According to PET-OMat-S (machine-learned potential), CuNi3Sn2Bi (Cm) (+1% uniaxial strain along [001]) has an energy relative to the unstrained cell of 0.330 meV/atom and a uniaxial stress, positive in tension of 0.574 GPa. At the PW91 level, Li2Co3VO8 (R-3m) (remark: doubtful: it includes the strain energy of another functional's geometry) shows an energy of formation of -1.6 eV per atom. According to DFT (PBEsol), hexagonal MoN (molybdenum nitride) (P63/mmc, #194) (+2% equibiaxial strain in (0001), other strain components zero) has a mean distance to the nearest neighbour of 2.169 Å, a shortest distance from Mo to its first shell of neighbours of 2.154 Å and a longest distance from Mo to its first shell of neighbours of 2.214 Å. At the HSE06@PBE level, orthorhombic PbZrO3 (lead zirconium oxide) (Amm2, #38) (-0.8% isotropic strain within the (010) plane) shows a calculated band gap of 3.7 eV. At the SevenNet-0 (machine-learned potential) level, trigonal MgBeO2 (magnesium beryllium oxide) (P3m1, #156) shows an elastic constant C44 of 42.14 GPa, a Poisson's ratio (Hill average) of 0.337, a longitudinal speed of sound in a polycrystal of 8.446 km/s, a transverse speed of sound in a polycrystal of 4.190 km/s and an elastic Debye temperature of 660.2 K. At the DFT (PBEsol) level, HfTiSe4 (I41/amd) shows a density of 5.979 g/cm³, a mean distance to the nearest neighbour of 2.387 Å, a lattice constant a of 8.812 Å, a lattice constant c of 7.757 Å and a mean distance from the Se site to its first shell of neighbours of 2.327 Å. According to HSE06@PBE, tetragonal HfZrGe2O8 (I-4, #82) has a calculated smallest direct gap of 6.238 eV. According to PBE+U, cubic Eu-Co-In compound Eu4CoIn (F-43m, #216) has a largest spin moment on one atom of 6.850 μB. According to DFT (PBE), cubic CsNaSe (cesium sodium selenide) (F-43m, #216) has a calculated smallest direct gap of 1.935 eV. According to DFT (LDA), tetragonal Na2Zn2O3 (sodium zinc oxide) (P43212, #96) (+2% equibiaxial strain in (100), other strain components zero) has a mean electron mass of 0.23 electron masses. At the vdW-DF-C09 level, WSnS3Se (P3m1) (remark: doubtful: it includes the strain energy of another functional's geometry) shows an energy of formation of -0.6 eV per atom. At the PET-MAD-S 1.6 (machine-learned potential) level, RhIrO4 (Cmmm) (+2% biaxial strain in the (100) plane) shows an energy relative to the unstrained cell of 14.76 meV/atom and a mean in-plane stress, positive in tension of 10.68 GPa. At the PET-OMAD-S (machine-learned potential) level, monoclinic InYAlN3 (indium yttrium aluminum nitride) (Cm, #8) shows a volume of 14 Å³ per atom. According to DFT (PBE), orthorhombic TiZr2HfSi4 (titanium zirconium hafnium silicide) (Pmm2, #25) has a volume of 17 Å³ per atom. According to DFT (PBEsol), TiSi3O8 (P3) (on the lattice of GeSi3O8) (remark: doubtful) has a calculated smallest direct gap of 4.506 eV. According to CHGNet 0.3.0 (machine-learned potential), tetragonal Pb2HfNbO6 (lead hafnium niobium oxide) (P4/mmm, #123) (+0.75% isotropic strain within the (100) plane) has an energy relative to the unstrained cell of 1.307 meV/atom and a mean in-plane stress, positive in tension of 1.997 GPa.